shorted MIM capacitor with a wurtzite Al0.67Sc0.33N(0001) dielectric and Mo(110) electrodes, 8 cation planes thick, ordered alloy with zigzag chains of the rarer cation, bcc Mo strained to fit the film, abrupt single-domain model, with Ta in place of the metal of the electrode's first plane at its top interface, polarized toward the top interface by r²SCAN+rVV10 (remark: not checked against measurements) => modification-induced shift of the top electron barrier height relative to the unmodified interface 0.05 eV
shorted MIM capacitor with a wurtzite Al0.67Sc0.33N(0001) dielectric and Pt(111) electrodes, thickness 8 cation planes, zigzag-ordered alloy, fcc Pt electrode strained to the film, abrupt single-domain model, top-interface electrode layer adjacent to the film made entirely of Ta, polarization oriented away from the top interface by TASK on r²SCAN+rVV10 geometries (remark: not checked against measurements; an electrode reconstructed) => modification-induced shift of the top electron barrier height relative to the unmodified interface -1.25 eV